Simulation summary

We ran rev-vdW-DF2//r2SCAN+rVV10 on the reaction Si-H* + NiCp2 → Si-Ni(C5H5)* + CpH (ligand exchange on a hydrogen-ended surface) on Si(100)-2×1 with both atoms of every dimer capped by a single H (1.18 nm² surface cell) (remark: not checked against measurements) and found that its adsorption energy before reaction (negative if bound) is -0.48 eV, its reaction energy (from the separated reactants to the separated products) is -0.45 eV and its reaction energy (from the separated reactants to the adsorbed products, before desorption) is -0.36 eV. When an N atom (bonded to 2 C and W; accepting an H bond from O) of intact adsorbed W(NtBu)2(NMe2)2 on amorphous Al₂O₃ bearing 7.2 OH groups per square nanometer (at a coverage of 0.45/nm²) is calculated with HSE06 ΔSCF on r2SCAN+rVV10 geometries (remark: not checked against measurements; one small patch, and a learned potential made the glass; the surface is metastable, as it has a lower form; at best metastable, as a reacted form is lower), the core-level N 1s binding-energy shift (relative to N bonded to 2 C and W in gaseous W(NtBu)2(NMe2)2) is -0.53 eV. When HCOOH* → HCOO* + H* on Ru(101̄5) precovered with 1.2 dmbd nm⁻² (1.69 nm² cell, dmbd: 2,3-dimethylbutadiene) is calculated with r2SCAN+rVV10//rev-vdW-DF2 (remark: the same calculation in rev-vdW-DF2 missed its lab check on clean surfaces' barriers; any barrier to entering the layer is left out), the energy of the transition state relative to the gas-phase reactant is -1.05 eV. We ran HSE06 ΔSCF on r2SCAN geometries on Nᵢ-Zr_Hf in m-HfO₂ (charge +3, atom: N with 3 O at 1.40 to 1.44 Å, 1 Zr at 2.36 Å and 2 Hf at 2.82 to 2.85 Å, part of the defect) (remark: such values missed their lab check) and found that its core-level N 1s binding-energy shift (relative to N on O's site at charge -1) is 9.83 eV. When an O atom (bonded to 3 Ga; 3.24 Å from the defect) at an O vacancy holding one H (charge -1; as H on metal; the missing O was bonded to 3 Ga; nearest metals Ga at 1.9 Å, Ga at 2.1 Å, Ga at 2.4 Å, Ga at 2.7 Å and Ga at 3.4 Å) in amorphous In-Ga oxide (In:Ga = 1:2) is calculated with HSE06 on r2SCAN geometries (remark: such values missed their lab check; a learned potential made the glass; it may ionize in a larger cell; metals trap two of the electrons, and in HSE06 such forms are almost never as stable as charge +1), the quadrupole coupling C_Q of ¹⁷O is 5.26 MHz. When He trapped at a vacancy of Ni in Ni3Si (space group Pm-3m) (He next to 8 Ni and 4 Si) is calculated with r2SCAN, the shortest He-Ni distance is 2.45 Å, the shortest He-Si distance is 2.51 Å and the distance of He from the nearest ideal Ni site (a vacated one) is 0.00 Å. When Y_Hf-C_O in HfZrO₄ (space group #7) (polar orthorhombic phase, Hf and Zr in alternate (001) planes, charge 0, spin 1/2, on the O site with 2 Hf and 2 Zr at a mean 2.19 Å, about C1 symmetry, nucleus: Hf with 6 O at 2.07 to 2.24 Å and 1 C at 2.41 Å, 2.41 Å from the atom with the most spin) is calculated with PBEsol on HSE06 geometries (remark: this charge is never the stable one), the net spin on the atom (in its Voronoi cell) is 0.053 electrons. When an O atom (bonded to 1 In, 1 Ga and 2 Zn at 1.88 to 2.35 Å) in amorphous mixed oxide of indium, gallium and zinc in the atomic proportions 3:1:1 (defect-free, melt-quenched sample 7) is calculated with r2SCAN (remark: such values missed their lab check; a learned potential made the glass), the quadrupole coupling C_Q of ¹⁷O is -2.82 MHz and the field-gradient asymmetry η is 0.39. When a substrate-free layer, 1.27 nm thick, parallel to the (110) plane of Al₃Zr (space group #139) (D0₂₃, 9 atomic layers, symmetric Al termination) is calculated with r2SCAN (remark: this method missed its lab check on elements' work functions), the work function is 4.14 eV. When GaMe3 adsorbed on bare TiC(100) (coverage 0.82 per nm², intact) is calculated with r2SCAN+rVV10 (remark: at best metastable, as a reacted form is lower in r2SCAN+rVV10), the net Bader charge on the adsorbate is -0.18 e and the work function change on adsorption is 0.04 eV. When the reaction O-Ni(acac)* + H2O → O-Ni(OH)* + Hacac (co-reactant's ligand exchange; following O-H* + Ni(acac)2 → O-Ni(acac)* + Hacac; the grafted Ni is bonded to one O and one OH of the surface) on alpha-cristobalite SiO₂ (101) surface, single silanol coverage 4.9 /nm² (1.63 nm² surface cell) is calculated with transition-state theory on rev-vdW-DF2//r2SCAN+rVV10 (remark: r2SCAN+rVV10 missed its lab check on barriers; the products lie above the transition state; the saddle may be that of another motion), the log10 of the rate constant of crossing the barrier in s⁻¹ (from the adsorbed state, 300 °C) is -1.0 and the log10 of the rate constant of crossing the barrier in s⁻¹ (from the adsorbed state, 400 °C) is 1.1. When a Cl atom (bonded to Ta, and to Al of the surface; one of 4 alike) of intact adsorbed TaCl5 on bare AlN(10-10) (coverage 1.08 per nm²) is calculated with PBEsol ΔSCF on r2SCAN+rVV10 geometries (remark: not checked against measurements; partly dissociated, with a bond stretched by over 18%; at best metastable, as a reacted form is lower), the core-level Cl 2p3/2 binding-energy shift (relative to Cl bonded to Ta in gaseous TaCl5, a mean over 5 such atoms) is -1.75 eV.